DFT results

[DFT-PBE] TiSiO4 (Cmmm), (100) surface, 15.7 Å film: surface formation energy = 0.62 J/m²
[DFT-PBEsol] intermetallic Nb6CdIn (Pm-3): mean atomic volume = 18.0 Å^3/atom
[PBE+D3] P-AuBr, nanosheet, 1 layer: theoretical minimum vertical band gap = 2.213 eV
[SCAN] cobalt nickel silicide (CoNi3Si8) (Pm-3m), neutral Si-on-Ni antisite defect, 24-atom cell, from the pure elements (remark: doubtful: it includes the strain energy of another functional's geometry): E_form = 3.43 eV
[PET-OMAD-S (machine-learned potential)] Pb2SSe (Pmn21) (remark: doubtful; without LO-TO splitting): highest phonon wavenumber at q = 0 (without LO–TO splitting) = 176 cm^-1
[DFT-PBEsol] PtPd2Bi3 (R-3c), (11-20) surface, 3.7 Å film (remark: doubtful): mean density of states in a window of roughly ±0.2 eV centred on EF = 0.688 states/eV per atom
[DFT-PBE] BC2Hf2Zr (P3m1): mean density of states in a window of roughly ±0.4 eV centred on EF = 0.254 states/eV per atom
[DFT (LDA)] HfIr3, (111) film, about 9 Å thick, with Ta for the outermost Hf: theoretical band gap = 0.00 eV